With PET-MAD-S 1.6 (machine-learned potential), we obtain for AlScF6 (R-3, No. 148) a polycrystalline shear modulus in the Voigt-Reuss-Hill approximation of 37.25 GPa, a Young's modulus (Voigt–Reuss–Hill average) of 74.96 GPa, a highest Γ-point phonon frequency of the simulation cell of 663.0 cm-1, an energy of mixing ΔE_mix (reference states: AlF3 and ScF3, both in space group R-3c) of -1.279 meV atom⁻¹, a Poisson's ratio (Hill) of 0.006 and a polycrystalline longitudinal sound velocity of 5.063 km s⁻¹.
With PET-MAD-S 1.6 (machine-learned potential), we obtain for RuTa2Ti (Immm, No. 71) a B0 of 187 GPa.
Calculations on PbInCuTe3Se (P1, No. 1) with HSE06 hybrid DFT (remark: doubtful) yield a theoretical Eg (direct) of 0.371 eV.
With DFT (PBEsol), we obtain for NbSi3CGe3 (Amm2, No. 38) a lowest zone-center optical phonon frequency (negative if imaginary) of -61.45 cm-1.
Calculations on NbWSe4 (Cm) (on the lattice of NbWTe4) with r2SCAN+rVV10 yield an average nearest-neighbour interatomic distance of 2.574 Å and a mean Se-site bond distance (CN = 3) of 2.635 Å.
With N12-SX, we obtain for GeMoTe3 (R-3, No. 148) a maximum atom-resolved spin moment of 2.433 μB.
Calculations on YAu2Ge2 (I4/mmm) (at 6 GPa) with HSEsol (remark: without LO-TO splitting) yield an ω_max(Γ) of 327 cm-1.
With N12, we obtain for PtLaSi3 (I4mm, No. 107) an E_f of -1.01 eV per atom.
With DFT (PBEsol), we obtain for chalcopyrite ZnSiN2 an elastic tensor component C13 of 169.2 GPa, an elastic tensor component C33 of 304.0 GPa, an elastic tensor component C44 of 171.4 GPa, a Poisson's ratio (Hill) of 0.262, a polycrystalline longitudinal sound velocity of 8.689 km s⁻¹ and an aggregate shear-wave velocity VS of 4.934 km s⁻¹.
With TM, we obtain for GaIn2NaI4 (P2/m, No. 10) (uniaxial strain ∥ [001]: -0.75%) (remark: doubtful: the differences between the cells may be largely numerical noise or rounding) a ΔE vs. the undeformed cell of 0.030 meV atom⁻¹ and a σ (uniaxial, tension positive) of -0.100 GPa.
With LAK, we obtain for Cd2Si2PSb3 (C2, No. 5) a mh* (harmonic average over directions) of 0.165 m_e.
With DFT (PBEsol), we obtain for AlGa3Zn2O8 (R-3m, No. 166) (biaxially strained by -1.5% in the (0001) plane) a ΔE vs. the undeformed cell of 5.769 meV atom⁻¹ and a mean in-plane stress (negative in compression) of -6.199 GPa.